First-principles data

Au2AgZn (R-3m), (11-20) surface, d_slab = 13.1 Å by vdW-DF-cx → work function Φ 4.43 eV
Sr2MgAg (P4/mmm), (110) surface, d_slab = 8.3 Å by r2SCAN → work function Φ 2.57 eV
Ti4IrCu, (110) thin film, approximately 8 Å thick, with Au on the outermost Cu sites by PBEsol → work function Φ 4.24 eV
NbMoSe3Te (Pmn2_1), atomically thin sheet, 1 layer thick by HSE06+D3(BJ) (remark: doubtful) → work function Φ 5.65 eV
HfTe (P-6m2), (11-20) surface, 5.5 Å film by PBEsol → work function Φ 3.80 eV
MnCu2Zn6 (C2/m), (100) surface, d_slab = 10.5 Å by PBEsol (remark: not the ground state) → work function Φ 4.00 eV
AgAl (P4/mmm), (100) surface, d_slab = 12.8 Å by r2SCAN → work function Φ 4.13 eV
Ni3P (Cmcm), (001) surface, d_slab = 6.6 Å by PBEsol → work function Φ 4.08 eV
TaGeSb (P4/nmm), (100) surface, d_slab = 9.3 Å by PBEsol → work function Φ 4.46 eV
LaPdGa2Si (Imm2), (010) surface, d_slab = 12.6 Å by HSE06 → work function Φ 3.81 eV
HfCu4Zn4 (I4/mmm), (100) surface, d_slab = 4.2 Å by HSE06 (remark: doubtful) → work function Φ 4.34 eV
UTcC2 (Pnma), (001) surface, d_slab = 16.4 Å by r2SCAN+D3(BJ) → work function Φ 4.71 eV
Pt6Pd5Ga (Immm), (001) surface, d_slab = 11.7 Å by PBEsol → work function Φ 5.42 eV
Ru5RhPt2 (P3m1), (11-20) surface, d_slab = 6.8 Å by PBEsol → work function Φ 4.76 eV
Ti4GaGeN2 (P-6m2), (11-20) surface, d_slab = 7.5 Å by LDA → work function Φ 3.51 eV
Sc2ZrPd (P4/mmm), (110) surface, d_slab = 11.6 Å by r2SCAN+SOC → work function Φ 3.46 eV